Q: What does binary-encounter-Bethe (BEB) theory on G0W0 levels//ωB97X-D3(BJ) give for gaseous MgPhCl (name: chloro(phenyl)magnesium) (remark: not checked against measurements)?
A: The electron energy at the peak of the ionization cross section is 66 eV.

Q: What does binary-encounter-Bethe (BEB) theory on G0W0 levels//ωB97X-D3(BJ) give for gaseous AlH(NH2)2 (name: diamidohydridoaluminium) (remark: not checked against measurements)?
A: The electron energy at the peak of the ionization cross section is 70 eV.